Computed values

With DFT-r2SCAN, we obtain for SnPtO4 in No. 13 a B0 of 216 GPa.
Calculations on HfTaN2 in P63/mmc with DFT-r2SCAN yield a B0 of 316 GPa.
With DFT-r2SCAN, we obtain for Sn2AuLi2 in No. 141 a B0 of 49 GPa.
With r²SCAN+rVV10, we obtain for Ti5Hf6CoYCa3O28 in No. 1 a B0 of 179 GPa.